With r²SCAN, we obtain for the (001) facet of CoCr2 [I4/mmm, No. 139] (film thickness 11.1 Å) a surface energy σ of 3.69 J m⁻².